Simulation summary

Task: estimate the PBEsol result for the (010) surface of TaNbNi2Al4 (space group Cm) (7.5 Å film).
Answer: density of states within about 0.2 eV of the Fermi level 0.768 states/eV per atom

Q: What does PBEsol give for NbGa (101) (space group I41/amd) (10.7 Å thick film)?
A: The work function is 4.03 eV.

Task: estimate the LDA result for Sb at the Sn position (Sb_Sn) (site 2 of 3) in Ba2Rh3IrSn4 (space group P-4m2) (substituted fraction x = 1/16) (remark: doubtful: it includes the strain energy of another functional's geometry).
Answer: substitution energy -0.16 eV

Q: What does HSE06 give for vanadium at the W position in WCr (space group Pm-3m) (doped with 6.25% vanadium)?
A: The density of states within about 0.4 eV of the Fermi level is 0.341 states/eV per atom.